Calculations on TlBO2 (P41) with r²SCAN+rVV10 yield a magnetization M of 0.0 μB/atom.
Calculations on tetragonal TiFePt2 (No. 139) with r²SCAN yield a magnetization M of 0.7 μB/atom.
With LAK, we obtain for tetragonal Sc2HfN3 (No. 129) a magnetization M of 0.0 μB/atom.
Calculations on orthorhombic Sr4GeTe2 (No. 62) with r²SCAN+rVV10 yield a magnetization M of 0.0 μB/atom.
With r²SCAN+rVV10, we obtain for triclinic Ag5AlTe4 (No. 1) a magnetization M of 0.0 μB/atom.
Calculations on GeV2O6 (P-1) with r²SCAN+U (remark: the magnetic order is undecided) yield a magnetization M of 0.2 μB/atom.
Calculations on monoclinic Li5Cd2GaGe2O10 (No. 4) with r²SCAN yield a magnetization M of 0.0 μB/atom.
Calculations on trigonal NaB3As (No. 164) with r²SCAN+rVV10 yield a magnetization M of 0.0 μB/atom.
Calculations on tetragonal Mo6TlB6 (No. 115) with r²SCAN yield a magnetization M of 0.0 μB/atom.
With r²SCAN+rVV10, we obtain for tetragonal CsCrTe (No. 129) a magnetization M of 0.0 μB/atom.
With GGA-PBEsol, we obtain for cubic NbCoGe (No. 216) a magnetization M of 0.0 μB/atom.
With HSE06, we obtain for Ba16TiOsW6O40 (P1) a magnetization M of 0.0 μB/atom.